Formula & Case & Functional & Remark & Initial-state Ga 1s binding-energy shift (relative to its element's mean in the defect-free film) [eV] & Initial-state Ga 1s binding-energy shift (relative to the same atom without the defect) [eV] \\
\hline
Ga$_{2}$O$_{3}$ in the amorphous state & Ga atom (with a share of the trapped electrons; neighbours O at 1.82, 1.92 and 1.95 Å; nearest metal Ga at 2.33 Å; 3.89 Å from the defect) at interstitial H (charge -1; as a hydroxyl; nearest metals Ga at 2.5 Å, Ga at 2.5 Å, Ga at 2.8 Å, Ga at 2.9 Å and Ga at 3.1 Å) & r2SCAN & not checked against measurements; a learned potential made the glass; metals trap two of the electrons; without the cell's charged background, about 0.2 eV higher per unit of positive charge; with the core hole its sign may differ & -0.30 & -0.37 \\